DFT results

- Ta4SeS (space group Imma): MACE-MPA-0 (machine-learned potential) (remark: doubtful: it includes the strain energy of another functional's geometry) heat of formation -0.51 eV atom⁻¹
- orthorhombic Ca2MgWN4 (space group Pmn2_1, No. 31): TASK hole effective mass (harmonic mean over directions) 2.214 m0
- hexagonal ZrCrAlC (11-20) surface (space group P-6m2, No. 187), 6.1-Å-thick slab: DFT-PBEsol density of states N(E) averaged over approximately EF ± 0.2 eV 0.630 states/eV per atom, near-EF spin polarization 8.05 %, largest single-site spin moment (m_max) 1.448 μ_B
- L11 PtCu (space group R-3m), Ti substituting for Pt, 1 in 16: DFT-r2SCAN density of states N(E) averaged over approximately EF ± 0.4 eV 0.494 states/eV per atom